{"formula": "wurtzite AlN", "sg": "P63mc", "case": "Li on Al's site next to Si on Al's site, in its lowest form at each charge", "xc": "HSE06 hybrid DFT", "remark": "not checked against measurements", "thermodynamic transition level ε(0/-1) relative to the valence band maximum at a hydrostatic volumetric strain of -1.5% [eV]": 1.350, "thermodynamic transition level ε(0/-1) relative to the valence band maximum at a hydrostatic volumetric strain of +1.5% [eV]": 1.355, "(0/-1) charge transition level above the VBM at -2% biaxial strain in the (001) plane [eV]": 1.454, "(0/-1) charge transition level above the VBM at +2% biaxial strain in the (001) plane [eV]": 1.216, "ε(0/-1) − E_VBM for the lowest-energy orientation under [100] uniaxial stress at -1% strain [eV]": 1.375, "ε(0/-1) − E_VBM for the lowest-energy orientation under [100] uniaxial stress at +1% strain [eV]": 1.326}
{"formula": "monoclinic HfO2", "sg": "P2_1/c, no. 14", "case": "Ta–H complex (Ta(Hf)–H(i)), most stable geometry for each charge state", "xc": "HSE06 hybrid DFT", "remark": "the supercell may bias an open shell's anisotropy; not checked against measurements", "thermodynamic transition level ε(0/-1) relative to the valence band maximum at a hydrostatic volumetric strain of -1.5% [eV]": 5.049, "thermodynamic transition level ε(0/-1) relative to the valence band maximum at a hydrostatic volumetric strain of +1.5% [eV]": 4.935, "(0/-1) charge transition level above the VBM at -2% biaxial strain in the (001) plane [eV]": 5.154, "(0/-1) charge transition level above the VBM at +2% biaxial strain in the (001) plane [eV]": 4.843, "defect level E(0/-1) − Ev, uniaxially stressed along [100] to -1% strain [eV]": 5.045, "defect level E(0/-1) − Ev, uniaxially stressed along [100] to +1% strain [eV]": 4.916}
{"formula": "ZB GaAs", "case": "Si–vacancy complex (Si(As)–V(As)), most stable geometry for each charge state", "xc": "HSE06 hybrid DFT", "thermodynamic transition level ε(+2/0) relative to the valence band maximum at a hydrostatic volumetric strain of -1.5% [eV]": 0.222, "thermodynamic transition level ε(+2/0) relative to the valence band maximum at a hydrostatic volumetric strain of +1.5% [eV]": 0.428, "defect level (+2/0) above Ev with -2% biaxial strain in the (001) plane, in the energetically preferred orientation [eV]": 0.053, "defect level (+2/0) above Ev with +2% biaxial strain in the (001) plane, in the energetically preferred orientation [eV]": 0.319, "ε(+2/0) − E_VBM for the lowest-energy orientation under [110] uniaxial stress at -1% strain [eV]": 0.198, "ε(+2/0) − E_VBM for the lowest-energy orientation under [110] uniaxial stress at +1% strain [eV]": 0.319}